revPBE0 predicts that Hg2Cd4SeTe5 (space group P3m1, #156) has a computed band gap of 1.4 eV.

MACE-MPA-0 (machine-learned potential) predicts that KZnHgGaSe4 (space group I-4) has an E_f of -0.6 eV atom⁻¹.